First-principles data

formula	space group	case	functional	remark	electron affinity χ [eV]
Bi$_{4}$GeSe$_{8}$Sn	Cm, monoclinic	freestanding sheet, 1 layer	r²SCAN+D3(BJ)	doubtful	5.7